Simulation summary

Task: estimate the r²SCAN result for C1 F2 N2 Sr2 (#164) (uniaxial [1-100] strain of +0.5%).
Answer: V/N 16.8 Å^3/atom

Task: estimate the PET-OMat-S (machine-learned potential) result for Ba1 Cu1 Zn1 (#187).
Answer: V/N 27.0 Å^3/atom

Task: estimate the MACE-MPA-0 (machine-learned potential) result for LaGeTaO6 (P-31c).
Answer: V/N 13.5 Å^3/atom

Q: What does r²SCAN give for Ti3Ir2NiZnAl2 (Amm2)?
A: The V/N is 14.6 Å^3/atom.

Task: estimate the LDA result for SrTaPt (P4/nmm).
Answer: V/N 24.3 Å^3/atom

Q: What does MACE-MPA-0 (machine-learned potential) give for HfTaNbC2 (Imm2) (-2% biaxial strain in the (001) plane)?
A: The V/N is 13.4 Å^3/atom.

Task: estimate the r²SCAN+D3(BJ) result for Lu1 O3 Y1 (#62).
Answer: V/N 13.4 Å^3/atom

Task: estimate the HISS result for Mo4 Nb2 W3 (#164) (+0.5% (0001) biaxial strain).
Answer: V/N 16.0 Å^3/atom